Simulation summary

ZrNbMo (space group I4mm) by r²SCAN-L → density of states within about 0.2 eV of the Fermi level 1.255 states/eV per atom, mean Fermi velocity 3.196 10⁵ m/s
tetragonal HfSnO4 (space group P-421m) by PBEsol (remark: without LO-TO splitting) → highest zone-center phonon frequency 762 cm⁻¹
orthorhombic ScSn2NbO6 (space group Amm2) by LMBJ → hole mass (harmonic mean over directions) 0.717 m_e
trigonal B2Al4AsSb5 (space group P3m1), sheared by +6.75% between the [0001] and [1-100] axes by r2SCAN (remark: without LO-TO splitting) → highest zone-center phonon frequency 544 cm⁻¹
delafossite PtCoO2, sheared by +2.25% between the [0001] and [11-20] axes by CHGNet 0.3.0 (machine-learned potential) → energy relative to the unstrained cell 0.582 meV/atom, shear stress 0.794 GPa
orthorhombic La2PtGe3 (space group Imm2), using the La2PtSi3 cell parameters by HSE06 → calculated band gap 0.00 eV
cubic indium mononitride, +2.4% (001) biaxial strain, out-of-plane dimension fixed by vdW-DF3-opt1 → energy relative to the unstrained cell 14.10 meV/atom, mean in-plane stress, positive in tension 6.092 GPa
PdPbF6 (space group R-3), -1% biaxial strain in the (0001) plane by GW (G₀W₀@HSE06) → calculated band gap 5.26 eV
monoclinic Sc2GeTe4 (space group C2/m) by r2SCAN → lowest optical phonon at the zone centre (negative if imaginary) 49.95 cm⁻¹, mean lattice thermal conductivity at 300 K 0.913 W/(m K), mean lattice thermal conductivity at 300 K with a single isotope of each element 0.915 W/(m K)
CsCl-type potassium hydride (space group Pm-3m), (001) in-plane biaxial strain of +2.4% by r2SCAN → calculated band gap 2.70 eV
MgZn2Sn3O6 (space group Fmm2) by HSE06 (remark: doubtful: it includes the strain energy of another functional's geometry) → energy of mixing from MgSnO2 and ZnSnO2 in the I4mm structure 5.302 meV/atom
rhombohedral barium bismuth oxide, -0.8% [0001] uniaxial strain by PET-OMat-S (machine-learned potential) → energy relative to the unstrained cell 0.399 meV/atom, uniaxial stress, positive in tension -0.893 GPa
tetragonal NbWRu6Si4 (space group I4/mmm) by r2SCAN → bulk modulus 284 GPa
rhombohedral Ga2B2P3Sb (space group R3m) by r2SCAN → mean electron effective mass 0.22 electron masses
monoclinic ordered Mg0.5Zn0.5Se0.75Te0.25 (space group Cm) by B1WC → calculated band gap 1.30 eV
tetragonal ordered TiSi0.5Ge0.5O4 (space group I-4m2) by r²SCAN+D3(BJ)-ATM → mean electron effective mass 3.60 electron masses